Relaxed structures from a DFT study of one NH3 molecule in amorphous GeS2

They can include metastable forms, forms that only their symmetry keeps from distorting, and reference structures, such as a clean host or a free molecule. Many lattices were held, and may come from another functional. Learned potentials proposed many of the starting structures, and made any amorphous part.

A cell of the film with one added NH3 (34 Ge, 3 H, 1 N and 68 S atoms), relaxed in r2SCAN+rVV10:
106
Lattice="13.929 0.1517 0.3745 0.147 13.489 0.2666 0.3714 0.2651 14.7419" pbc="T T T"
S 8.327 0.548 0.445
Ge 8.698 6.271 0.542
Ge 6.328 1.307 0.779
S 11.994 2.087 0.986
S 3.08 2.779 1.05
S 1.121 10.808 0.978
S 10.072 7.728 1.537
S 4.642 5.806 1.78
Ge 2.6 6.702 1.851
S 13.081 8.311 2.226
S 8.288 4.979 2.331
S 0.963 0.643 2.7
Ge 0.794 9.411 2.672
Ge 12.701 1.015 2.813
S 1.274 5.169 2.774
S 11.723 12.589 2.831
S 5.925 1.836 2.918
S 11.833 4.946 2.936
Ge 9.99 6.175 3.137
S 2.732 8.444 3.239
S 7.08 8.771 3.246
Ge 13.34 6.472 3.439
S 4.779 11.687 4.106
S 8.069 12.366 4.16
S 5.912 7.455 4.311
S 10.637 9.768 4.293
Ge 6.123 13.46 4.356
S 2.966 2.891 4.535
S 0.315 10.572 4.535
Ge 6.736 10.614 4.46
Ge 12.134 11.364 4.636
Ge 1.252 1.504 4.735
S 11.873 1.768 4.774
S 9.613 6.712 5.271
S 13.375 2.909 5.567
S 13.289 7.145 5.563
Ge 11.305 8.128 5.62
S 5.762 0.921 6.118
S 5.305 4.596 6.107
S 2.059 13.224 6.208
Ge 3.284 3.768 6.546
Ge 6.205 7.961 6.498
S 7.167 9.956 6.558
S 11.544 12.403 6.55
Ge 3.76 0.453 6.986
S 1.867 5.449 6.95
S 4.137 8.49 7.209
S 9.654 3.783 7.821
S 7.469 6.574 7.77
S 11.299 8.629 7.797
Ge 11.71 10.792 8.064
S 3.149 2.259 8.181
Ge 6.023 4.949 8.175
Ge 3.113 6.823 8.229
S 4.492 12.086 8.323
H 8.703 8.857 8.554
S 13.928 10.897 8.802
S 8.529 0.294 9.059
S 12.115 0.811 9.332
Ge 8.56 2.501 9.29
H 7.972 10.111 9.324
S 6.424 3.114 9.379
S 12.732 4.434 9.358
S 1.517 7.892 9.407
N 8.228 9.131 9.411
H 7.373 8.586 9.499
S 4.44 5.653 9.571
Ge 13.858 12.869 9.631
Ge 10.562 4.539 9.73
S 10.571 10.99 9.934
Ge 3.173 11.75 10.077
S 9.813 6.544 10.311
S 1.622 13.404 10.376
S 1.693 4.547 10.505
Ge 10.472 13.132 10.524
Ge 2.58 9.406 10.666
S 9.735 2.979 11.114
S 4.577 8.635 11.171
Ge 13.478 4.581 11.461
S 4.415 12.308 11.857
S 7.403 10.261 11.955
S 3.751 2.208 12.147
S 12.883 2.593 12.339
Ge 10.733 6.736 12.347
Ge 2.672 4.136 12.439
S 12.965 6.561 12.358
S 1.309 9.957 12.442
Ge 5.262 10.331 12.46
S 10.615 13.17 12.677
S 4.268 5.566 12.999
S 10.576 8.867 12.967
Ge 8.317 12.91 13.565
Ge 8.512 9.419 13.716
S 9.983 5.194 13.774
S 1.075 4.341 14.002
S 1.412 0.548 14.119
Ge 3.474 1.468 14.22
Ge 14.032 2.508 14.254
Ge 2.495 9.634 14.323
S 7.346 7.631 14.404
S 6.773 3.567 14.475
S 2.073 7.489 14.626
S 4.692 10.019 14.577
Ge 4.83 4.53 14.903
S 5.275 13.577 15.027
S 8.79 11.086 15.082

A cell of the film with one added NH3 (34 Ge, 3 H, 1 N and 68 S atoms), relaxed in r2SCAN+rVV10:
106
Lattice="13.929 0.1517 0.3745 0.147 13.489 0.2666 0.3714 0.2651 14.7419" pbc="T T T"
S 8.352 0.51 0.371
Ge 8.778 6.258 0.508
Ge 6.381 1.316 0.778
S 12.034 2.061 0.974
S 3.139 2.811 1.077
S 1.269 10.873 1.053
S 10.147 7.733 1.484
S 4.773 5.827 1.817
Ge 2.746 6.756 1.87
S 13.212 8.348 2.207
S 8.398 4.959 2.291
S 1.037 0.699 2.683
Ge 0.918 9.431 2.702
Ge 12.772 1.013 2.808
S 11.986 4.963 2.827
S 1.405 5.214 2.755
S 11.839 12.562 2.82
S 5.988 1.859 2.914
Ge 10.119 6.151 3.062
S 2.859 8.477 3.278
Ge 13.461 6.498 3.402
S 7.283 8.75 3.362
S 4.992 11.653 4.092
S 8.245 12.514 4.12
S 10.736 9.748 4.255
Ge 7.01 10.679 4.429
Ge 6.245 13.481 4.353
S 5.955 7.741 4.542
S 3.012 2.944 4.581
S 0.408 10.56 4.573
Ge 12.231 11.338 4.63
Ge 1.317 1.535 4.732
S 11.931 1.749 4.771
S 9.738 6.638 5.196
S 13.383 7.141 5.536
S 13.419 2.907 5.57
Ge 11.382 8.089 5.57
S 5.828 0.918 6.129
S 5.341 4.616 6.137
S 2.131 13.228 6.151
S 11.628 12.364 6.547
Ge 3.341 3.79 6.612
S 7.452 10.192 6.556
Ge 6.396 8.237 6.845
Ge 3.812 0.454 6.953
S 4.105 8.505 7.038
S 1.92 5.456 7.077
S 7.707 6.457 7.611
S 9.714 3.724 7.84
S 11.263 8.553 7.75
Ge 11.61 10.718 8.034
S 3.203 2.224 8.202
Ge 6.135 5.028 8.158
Ge 3.192 6.918 8.248
S 4.434 12.02 8.259
N 6.579 8.854 8.917
S 13.734 10.769 9.025
S 8.39 0.327 9.074
H 6.165 9.777 9.057
H 7.566 8.909 9.177
Ge 8.551 2.523 9.329
S 11.987 0.693 9.351
S 6.453 3.224 9.441
S 12.782 4.419 9.36
S 1.544 7.886 9.466
S 4.61 5.842 9.58
H 6.125 8.204 9.564
Ge 10.609 4.504 9.74
S 10.183 10.912 9.694
Ge 13.75 12.786 9.727
Ge 3.161 11.752 10.053
S 9.861 6.521 10.328
S 1.574 13.385 10.343
S 1.795 4.576 10.516
Ge 10.303 13.016 10.471
Ge 2.52 9.447 10.727
S 9.772 2.963 11.136
Ge 13.572 4.6 11.445
S 4.439 8.601 11.383
S 7.445 10.149 11.821
S 4.489 12.338 11.77
S 3.795 2.218 12.169
S 12.969 2.615 12.325
S 13.055 6.588 12.324
Ge 10.823 6.728 12.339
Ge 5.312 10.368 12.432
Ge 2.733 4.152 12.468
S 1.321 10.065 12.528
S 10.546 13.004 12.61
S 10.625 8.877 12.9
S 4.338 5.568 13.034
Ge 8.265 12.876 13.525
Ge 8.546 9.378 13.643
S 10.114 5.181 13.772
S 1.125 4.364 14.022
S 1.465 0.573 14.137
Ge 3.524 1.498 14.249
Ge 14.085 2.53 14.263
S 7.418 7.568 14.323
Ge 2.605 9.723 14.354
S 6.835 3.57 14.47
S 2.249 7.564 14.631
S 4.81 10.173 14.575
Ge 4.91 4.55 14.945
S 8.708 11.036 15.029
S 5.309 13.596 15.058

A cell of the film (34 Ge and 68 S atoms), relaxed in r2SCAN+rVV10:
102
Lattice="13.929 0.1517 0.3745 0.147 13.489 0.2666 0.3714 0.2651 14.7419" pbc="T T T"
S 8.269 0.423 0.33
Ge 8.759 6.279 0.527
Ge 6.314 1.263 0.722
S 1.337 10.813 0.938
S 12.03 2.125 1.028
S 3.111 2.807 1.02
S 10.042 7.793 1.562
S 4.708 5.793 1.737
Ge 2.667 6.685 1.82
S 13.16 8.371 2.188
S 8.319 4.995 2.314
S 1.082 0.728 2.647
Ge 0.92 9.423 2.62
S 1.291 5.183 2.729
Ge 12.81 1.041 2.823
S 11.848 12.602 2.842
S 5.997 1.836 2.865
S 11.858 5.015 2.902
Ge 9.996 6.212 3.142
S 2.821 8.409 3.222
Ge 13.382 6.528 3.407
S 7.208 8.823 3.384
S 4.886 11.712 4.149
S 8.174 12.417 4.225
S 10.714 9.789 4.298
S 6.029 7.502 4.431
Ge 6.215 13.5 4.362
S 3.142 2.985 4.5
S 0.455 10.575 4.489
Ge 6.844 10.676 4.571
Ge 12.265 11.344 4.627
Ge 1.406 1.613 4.673
S 12.033 1.781 4.809
S 9.617 6.715 5.282
S 13.519 3.001 5.514
S 13.316 7.169 5.543
Ge 11.317 8.119 5.622
S 5.841 0.98 6.112
S 2.159 13.302 6.112
S 5.479 4.683 6.201
Ge 3.432 3.833 6.535
Ge 6.214 8.094 6.613
S 11.727 12.38 6.554
S 7.211 10.063 6.696
S 1.939 5.473 6.83
Ge 3.825 0.503 6.944
S 4.083 8.577 7.155
S 11.263 8.578 7.799
S 9.564 3.858 7.862
S 3.235 2.305 8.15
S 7.425 6.89 8.077
Ge 11.589 10.75 8.06
Ge 3.072 6.888 8.154
Ge 6.067 5.142 8.298
S 4.488 12.11 8.266
S 8.32 0.422 9.048
S 13.656 10.785 9.148
S 11.935 0.73 9.349
S 12.71 4.432 9.338
S 1.449 7.908 9.327
Ge 8.485 2.605 9.371
S 4.331 5.719 9.549
S 6.424 3.386 9.619
S 10.048 10.984 9.601
Ge 10.548 4.564 9.746
Ge 13.694 12.824 9.781
Ge 3.133 11.771 9.993
S 1.566 13.438 10.291
S 9.822 6.564 10.386
Ge 10.223 13.06 10.431
S 1.696 4.523 10.461
Ge 2.539 9.417 10.574
S 4.548 8.628 10.983
S 9.762 2.996 11.144
Ge 13.489 4.583 11.432
S 7.466 10.043 11.661
S 4.425 12.284 11.763
S 3.74 2.187 12.127
Ge 5.325 10.29 12.237
S 12.861 2.622 12.347
S 13.048 6.598 12.283
Ge 2.686 4.132 12.399
Ge 10.826 6.749 12.379
S 1.351 9.943 12.413
S 10.462 13.023 12.57
S 4.308 5.548 12.935
S 10.629 8.888 12.947
Ge 8.498 9.349 13.543
Ge 8.175 12.835 13.451
S 10.19 5.205 13.853
S 1.1 4.364 13.971
S 1.386 0.568 14.104
Ge 3.45 1.476 14.209
S 7.414 7.512 14.247
Ge 2.628 9.62 14.241
Ge 14.029 2.544 14.253
S 6.802 3.522 14.413
S 4.845 9.968 14.384
S 2.15 7.493 14.596
Ge 4.879 4.525 14.849
S 8.59 10.999 14.945
S 5.216 13.557 15.034

A cell of the film with one added NH3 (34 Ge, 3 H, 1 N and 68 S atoms), relaxed in r2SCAN+rVV10:
106
Lattice="14.9965 0.2922 0.1177 0.3114 13.8391 -0.1146 0.1406 -0.1104 13.7035" pbc="T T T"
S 3.342 3.887 0.234
S 12.455 10.382 0.23
Ge 1.938 2.165 0.374
Ge 11.518 5.171 0.382
S 1.469 9.844 0.459
S 8.246 1.882 1
S 9.466 5.393 1.135
S 3.23 0.528 1.214
Ge 12.127 12.335 1.202
Ge 14.844 4.974 1.278
S 5.785 5.547 1.421
Ge 10.101 0.813 1.589
S 0.132 2.479 1.559
S 12.874 5.411 2.158
Ge 9.16 3.503 2.268
S 1.296 5.899 2.327
S 5.102 8.932 2.301
S 14.05 12.667 2.311
S 10.268 12.609 2.403
S 6.224 12.361 2.747
S 13.964 8.936 2.759
S 8.565 9.484 2.804
S 10.988 2.381 2.898
Ge 6.145 7.034 2.979
Ge 4.188 4.755 3.063
S 4.993 2.466 3.345
Ge 6.527 10.233 3.341
S 8.244 7.641 3.654
Ge 13.978 10.954 3.739
Ge 15.114 7.411 3.903
S 8.109 4.36 3.995
Ge 6.705 2.728 4.584
S 7.98 0.871 4.718
S 5.202 6.149 4.743
S 12.068 11.138 4.848
S 0.776 11.205 4.782
Ge 6.739 13.153 4.767
S 1.859 7.747 5.025
S 11.951 7.282 5.118
S 13.742 6.389 5.403
S 6.274 10.102 5.569
S 4.794 13.69 5.753
S 7.698 11.534 5.958
Ge 12.185 9.306 6.111
Ge 0.884 9.423 6.096
S 1.391 1.097 6.186
S 12.936 2.416 6.551
S 9.576 3.04 6.637
S 6.077 3.411 6.641
S 2.759 4.367 6.915
S 10.261 9.786 7.14
S 14.019 9.302 7.422
S 2.435 10.19 7.478
Ge 14.616 1.459 7.673
S 9.346 6.229 7.655
Ge 2.282 2.37 7.788
Ge 7.715 2.539 7.786
Ge 5.186 0.063 7.948
Ge 11.198 2.296 7.92
S 14.438 13.176 8.048
S 7.367 0.386 8.278
S 4.469 7.163 8.435
S 10.56 0.275 8.543
Ge 9.807 8.196 8.601
Ge 2.928 5.579 8.773
Ge 2.751 8.496 8.879
S 5.288 11.968 9.021
S 3.931 1.518 9.056
S 0.497 2.463 9.132
S 1.168 6.939 9.094
Ge 9.419 4.961 9.485
S 7.853 8.73 9.526
Ge 12.724 13.468 9.497
S 11.439 3.879 9.581
S 7.776 3.502 9.783
S 11.585 8.012 9.925
Ge 14.78 11.114 10.126
S 12.41 11.432 10.227
S 3.239 4.204 10.497
S 8.763 12.145 10.638
S 3.021 9.722 10.713
S 13.061 1.333 10.829
Ge 6.549 12.333 10.826
Ge 8.27 10.042 11.269
H 3.66 11.822 11.388
Ge 11 2.279 11.523
S 9.096 5.809 11.514
S 14.757 8.855 11.747
Ge 10.546 7.464 11.796
S 5.767 0.411 12.03
S 1.972 1.278 11.959
S 6.243 10.513 12.102
S 15.123 12.453 12.155
Ge 1.931 8.568 12.284
N 3.421 12.17 12.328
Ge 2.449 5.043 12.429
H 2.37 12.153 12.38
S 0.244 4.903 12.622
Ge 3.7 0.156 12.755
S 3.393 7.005 12.822
S 9.505 9.146 12.843
S 12.459 3.359 13.002
H 3.785 11.501 13.014
S 12.173 7.041 13.195
Ge 14.687 10.61 13.243
S 11.987 13.949 13.559

A cell of the film with one added NH3 (34 Ge, 3 H, 1 N and 68 S atoms), relaxed in r2SCAN+rVV10:
106
Lattice="14.9965 0.2922 0.1177 0.3114 13.8391 -0.1146 0.1406 -0.1104 13.7035" pbc="T T T"
H 13.8 2.032 0.14
S 3.578 3.741 0.333
Ge 11.843 5.191 0.426
S 12.42 10.228 0.4
N 14.292 1.226 0.568
Ge 1.242 1.315 0.606
S 1.432 9.813 0.672
S 6.465 5.68 0.78
S 8.295 1.915 0.895
S 2.77 13.475 1.047
S 9.792 5.389 1.201
Ge 12.033 12.194 1.285
H 13.874 1.076 1.489
Ge 0.236 4.664 1.476
Ge 10.015 0.685 1.564
Ge 4.956 4.489 1.918
S 5.198 8.976 1.981
Ge 9.316 3.461 2.169
S 13.134 5.332 2.245
S 0.943 2.727 2.321
S 13.961 12.616 2.38
Ge 6.225 7.078 2.519
S 10.176 12.536 2.485
S 1.569 6.066 2.574
S 6.098 12.334 2.744
S 11.039 2.217 2.842
S 5.179 2.418 2.78
S 14.058 8.919 2.949
S 8.55 9.429 2.944
Ge 6.477 10.226 3.298
S 4.762 5.847 3.68
S 8.081 7.574 3.7
S 8.143 4.308 3.844
Ge 14.016 10.951 3.874
Ge 0.309 7.201 4.003
Ge 6.711 2.694 4.365
S 7.86 0.802 4.581
Ge 6.585 13.108 4.788
S 12.089 11.114 4.936
S 0.799 11.3 4.885
S 12.108 7.247 5.258
S 1.986 7.91 5.272
S 6.095 10.064 5.509
S 13.919 6.403 5.563
S 4.689 13.727 5.79
S 7.544 11.459 5.947
Ge 12.25 9.298 6.223
S 1.377 1.303 6.291
S 5.965 3.41 6.35
Ge 0.952 9.58 6.291
S 12.905 2.471 6.632
S 9.522 3.02 6.577
S 2.783 4.552 7.17
S 10.29 9.771 7.175
S 14.066 9.375 7.55
Ge 7.59 2.588 7.638
S 9.387 6.257 7.671
S 2.465 10.388 7.678
Ge 14.603 1.554 7.786
Ge 11.108 2.253 7.912
Ge 5.104 0.059 8.025
Ge 2.269 2.512 7.953
S 14.471 13.242 8.103
S 7.303 0.451 8.178
S 10.515 0.221 8.532
S 4.53 7.375 8.726
Ge 9.823 8.212 8.662
Ge 3 5.766 9.028
S 3.945 1.602 9.141
S 5.32 11.979 9.051
Ge 2.806 8.735 9.153
S 0.464 2.538 9.274
S 1.243 7.131 9.303
Ge 9.307 4.963 9.476
S 7.871 8.751 9.544
Ge 12.691 13.427 9.485
S 7.515 3.663 9.593
S 11.282 3.804 9.6
S 11.59 7.976 9.986
S 12.358 11.405 10.226
Ge 14.748 11.066 10.264
S 3.321 4.294 10.67
S 8.637 12.21 10.816
S 13.007 1.284 10.856
S 2.962 10.065 10.939
Ge 6.382 12.397 11.044
Ge 8.191 10.081 11.314
Ge 11.013 2.28 11.618
S 9.091 5.739 11.554
Ge 10.527 7.427 11.846
S 14.835 8.844 11.88
S 6.14 10.39 12.081
S 1.915 1.566 12.243
S 5.374 0.276 12.276
S 15.03 12.353 12.287
Ge 3.371 13.279 12.333
Ge 2.021 8.72 12.44
Ge 2.76 5.136 12.682
S 12.666 3.476 12.824
S 3.603 7.183 12.803
S 9.462 9.106 12.864
S 0.554 4.934 12.972
S 12.254 7.071 13.184
Ge 14.665 10.529 13.42
S 11.776 13.69 13.495
H 14.246 0.297 13.671

A cell of the film with one added NH3 (34 Ge, 3 H, 1 N and 68 S atoms), relaxed in r2SCAN+rVV10:
106
Lattice="14.9965 0.2922 0.1177 0.3114 13.8391 -0.1146 0.1406 -0.1104 13.7035" pbc="T T T"
S 11.92 0.363 0.139
S 3.374 3.68 0.337
Ge 11.691 5.282 0.333
S 12.514 10.417 0.387
Ge 1.816 1.689 0.456
S 1.517 9.93 0.599
S 6.305 5.476 0.661
S 8.551 2.014 0.83
S 3.005 0.063 1.174
S 9.69 5.587 1.205
Ge 12.296 12.404 1.308
Ge 14.992 4.854 1.41
Ge 10.351 0.947 1.619
S 5.12 8.857 1.611
S 0.142 2.37 1.727
Ge 4.879 4.377 1.947
S 13.019 5.499 2.133
Ge 9.318 3.63 2.174
Ge 6.122 7.028 2.326
S 14.23 12.619 2.434
S 10.408 12.758 2.433
S 1.472 5.681 2.543
H 3.403 11.159 2.628
S 6.283 12.413 2.557
S 5.159 2.332 2.782
S 14.144 8.828 2.812
S 8.183 9.536 2.828
S 11.065 2.539 3.013
Ge 5.971 10.273 3.188
S 7.895 7.654 3.542
N 3.812 10.766 3.479
S 4.649 5.844 3.578
H 3.253 9.948 3.738
S 8.021 4.409 3.796
Ge 14.1 10.856 3.787
Ge 0.279 7.031 3.884
H 3.712 11.463 4.221
Ge 6.724 2.7 4.338
S 7.945 0.852 4.492
Ge 6.708 13.103 4.625
S 12.143 11.018 4.797
S 0.781 11.163 4.971
S 12.08 7.197 5.167
S 1.963 7.757 5.163
S 13.871 6.32 5.488
S 6 10.152 5.493
S 4.786 13.73 5.616
S 7.595 11.396 5.762
Ge 12.252 9.241 6.136
S 1.356 1.314 6.151
S 5.954 3.391 6.318
Ge 0.921 9.38 6.283
S 9.516 3.084 6.517
S 12.903 2.545 6.55
S 10.293 9.782 7.05
S 2.814 4.534 7.103
S 14.031 9.241 7.531
Ge 7.606 2.604 7.591
S 9.293 6.297 7.59
S 2.488 10.199 7.61
Ge 14.594 1.588 7.671
Ge 2.28 2.478 7.822
Ge 5.145 0.039 7.872
Ge 11.117 2.334 7.851
S 14.454 13.292 8.021
S 7.334 0.453 8.077
S 10.529 0.298 8.462
Ge 9.78 8.251 8.553
S 4.569 7.26 8.744
S 5.373 11.957 8.896
S 3.929 1.529 9.004
Ge 3.018 5.669 9.005
S 0.492 2.543 9.161
Ge 2.849 8.626 9.155
S 1.273 7.039 9.342
Ge 9.289 5.014 9.406
Ge 12.704 13.528 9.44
S 11.287 3.902 9.528
S 7.854 8.823 9.47
S 7.537 3.654 9.556
S 11.562 8.015 9.851
S 12.417 11.508 10.205
Ge 14.815 11.242 10.261
S 8.706 12.262 10.645
S 3.315 4.182 10.652
S 13.004 1.406 10.776
S 3.061 9.994 10.902
Ge 6.456 12.454 10.857
Ge 8.237 10.157 11.225
Ge 10.954 2.326 11.517
S 9.056 5.824 11.471
Ge 10.519 7.496 11.727
S 14.859 8.942 11.855
S 5.436 0.389 12.001
S 1.862 1.312 12.035
S 6.202 10.527 12.017
S 15.088 12.531 12.281
Ge 2.03 8.728 12.408
Ge 3.585 13.228 12.375
Ge 2.584 5.09 12.566
S 0.396 4.904 12.792
S 3.514 7.084 12.775
S 9.519 9.198 12.764
S 12.485 3.406 12.962
S 12.257 7.099 13.021
Ge 14.737 10.678 13.353

A cell of the film with one added NH3 (34 Ge, 3 H, 1 N and 68 S atoms), relaxed in r2SCAN+rVV10:
106
Lattice="14.9965 0.2922 0.1177 0.3114 13.8391 -0.1146 0.1406 -0.1104 13.7035" pbc="T T T"
S 11.873 0.291 0.242
Ge 11.623 5.262 0.418
S 3.303 3.697 0.479
H 4.936 11.829 0.486
Ge 1.653 1.816 0.553
S 12.419 10.37 0.586
S 1.306 9.716 0.723
N 4.247 11.114 0.709
S 6.233 5.483 0.912
S 8.506 1.911 0.959
S 2.784 0.142 1.24
S 9.586 5.51 1.23
H 3.467 11.538 1.205
Ge 14.903 4.963 1.535
Ge 12.311 12.38 1.477
Ge 10.341 0.904 1.741
S 15.008 2.777 1.976
Ge 4.811 4.301 2.127
S 5.137 8.791 2.069
S 12.918 5.6 2.231
Ge 9.27 3.568 2.251
S 14.293 12.633 2.5
S 1.44 5.743 2.633
Ge 6.094 6.899 2.692
S 10.459 12.758 2.654
S 6.209 12.199 2.818
S 5.122 2.217 2.85
S 14.122 8.87 3.043
S 11.064 2.546 3.071
S 8.474 9.204 3.054
Ge 6.421 10.063 3.371
S 7.982 4.269 3.912
S 4.605 5.662 3.859
S 7.977 7.374 3.852
Ge 14.23 10.932 3.934
Ge 0.314 7.07 4.045
Ge 6.666 2.568 4.433
S 7.866 0.715 4.641
Ge 6.614 12.994 4.862
S 12.304 11.149 4.993
S 1.024 11.164 4.983
S 12.122 7.255 5.332
S 2.028 7.718 5.306
S 13.897 6.329 5.616
S 6.007 9.977 5.586
S 4.686 13.672 5.773
S 7.491 11.324 6.053
S 1.335 1.391 6.247
Ge 12.368 9.311 6.248
S 5.892 3.322 6.388
Ge 1.055 9.419 6.356
S 12.845 2.564 6.624
S 9.458 3.026 6.598
S 10.376 9.804 7.111
S 2.843 4.569 7.25
S 9.313 6.262 7.603
S 14.156 9.314 7.62
Ge 14.554 1.634 7.742
Ge 7.548 2.574 7.679
S 2.584 10.228 7.731
Ge 11.072 2.305 7.933
Ge 2.235 2.529 7.948
Ge 5.058 0.052 8.013
S 14.457 13.33 8.079
S 7.256 0.44 8.22
S 10.51 0.26 8.53
Ge 9.852 8.218 8.544
S 4.605 7.282 8.952
S 5.265 11.966 9.025
S 3.851 1.54 9.151
S 0.415 2.612 9.239
Ge 3.036 5.699 9.157
Ge 2.875 8.659 9.282
Ge 9.251 5.01 9.445
S 1.29 7.078 9.429
S 7.919 8.843 9.405
Ge 12.699 13.51 9.496
S 7.464 3.696 9.603
S 11.225 3.865 9.62
S 11.613 7.916 9.86
S 12.42 11.483 10.254
Ge 14.818 11.238 10.378
S 8.611 12.316 10.742
S 3.26 4.193 10.793
S 12.97 1.377 10.867
Ge 6.354 12.397 10.979
S 2.962 10.019 11.059
Ge 8.264 10.159 11.17
S 8.994 5.872 11.487
Ge 10.924 2.285 11.626
Ge 10.517 7.486 11.73
S 14.728 8.96 11.847
S 6.199 10.343 11.927
S 1.68 1.48 12.134
S 5.327 0.248 12.25
Ge 1.894 8.68 12.477
S 15.004 12.476 12.455
Ge 3.328 13.306 12.452
Ge 2.534 5.118 12.7
S 9.592 9.264 12.698
S 0.339 5.008 12.919
S 3.458 7.114 12.854
S 12.457 3.394 13.055
S 12.185 7.086 13.11
H 4.041 10.617 13.539
Ge 14.602 10.598 13.461

A cell of the film with one added NH3 (34 Ge, 3 H, 1 N and 68 S atoms), relaxed in r2SCAN+rVV10:
106
Lattice="14.6854 0.0583 -0.0755 0.0581 14.6414 -0.42 -0.0757 -0.42 13.9816" pbc="T T T"
Ge 13.55 11.625 -0.084
S 0.457 10.064 0.047
S 9.973 13.1 0.026
S 14.519 13.535 0.527
Ge 7.814 13.419 0.602
S 7.945 6.33 0.654
S 6.928 11.366 0.859
Ge 1.738 7.356 1.115
Ge 7.65 4.171 1.173
S 3.121 9.083 1.153
S 12.039 10.694 1.256
Ge 9.674 1.29 1.883
Ge 10.886 12.479 1.966
S 3.174 12.326 2.07
S 5.669 3.987 2.248
S 2.521 5.532 2.15
S 14.583 7.68 2.286
S 9.341 3.549 2.384
Ge 1.051 12.964 2.408
S 7.584 0.353 2.524
Ge 7.647 7.194 2.674
S 5.536 7.819 2.673
Ge 7.832 10.784 2.802
S 9.041 8.9 2.867
Ge 2.498 10.362 2.895
S 12.232 13.765 3.135
Ge 0.736 5.844 3.43
S 0.408 11.029 3.379
S 14.058 4.16 3.521
S 9.431 12.083 3.601
S 4.64 0.236 3.656
S 0.87 0.29 3.879
Ge 10.576 0.677 4.222
Ge 6.419 4.428 4.269
S 6.233 11.1 4.319
S 8.136 5.866 4.385
H 12.062 8.466 4.421
Ge 5.335 9.075 4.489
H 13.373 9.439 4.684
S 3.147 9.423 4.81
Ge 2.82 0.256 4.961
S 11.986 2.261 5.068
N 12.799 8.693 5.096
H 13.396 7.866 5.226
S 7.201 2.628 5.336
Ge 5.419 1.313 5.447
S 4.679 5.256 5.447
S 0.95 6.255 5.634
Ge 14.161 4.612 5.696
S 2.627 13.216 5.962
S 3.418 2.094 6.12
S 11.944 11.42 6.217
S 9.851 0.049 6.372
S 12.178 5.349 6.364
S 6.304 8.449 6.379
S 6.283 14.448 6.476
S 10.076 8.17 6.602
S 0.16 2.727 6.84
Ge 5.902 6.324 6.934
Ge 12.001 9.298 6.92
Ge 11.563 1.295 6.994
Ge 4.475 13.39 7.211
S 13.34 -0.001 7.543
S 7.899 5.481 7.534
S 8.559 11.193 7.522
S 4.971 11.238 7.616
Ge 12.508 12.777 7.923
S 13.575 8.181 8.078
Ge 9.198 9.234 8.347
S 3.103 10.808 8.349
Ge 12.07 4.627 8.474
S 14.401 11.719 8.522
S 11.033 2.683 8.72
Ge 0.709 3.401 8.89
S 2.638 4.498 8.95
S 5.062 6.431 9.021
Ge 8.991 12.429 9.32
S 3.935 14.157 9.272
S 10.962 13.506 9.362
S 10.758 6.103 9.548
Ge 7.244 6.308 9.476
S 11.068 9.815 9.479
S 7.315 13.871 9.501
S 13.934 4.907 9.662
Ge 12.152 7.845 9.765
S 7.887 8.408 9.916
S 0.945 1.49 10.011
S 5.564 2.563 10.117
Ge 3.405 12.175 10.13
S 1.061 9.232 10.547
Ge 3.595 3.475 10.689
Ge 0.118 11.3 10.75
S 7.962 5.207 11.248
S 5.059 11.148 11.224
S 8.651 11.332 11.237
Ge 6.778 12.56 11.242
S 1.968 2.245 11.629
S 1.714 12.616 11.552
Ge 6.316 3.824 11.796
S 12.873 11.594 11.776
S 12.738 7.644 11.895
S 4.371 4.795 12.333
Ge 0.15 8.284 12.305
S 1.282 6.455 12.943
S 6.561 13.925 12.957
S 7.312 2.531 13.304
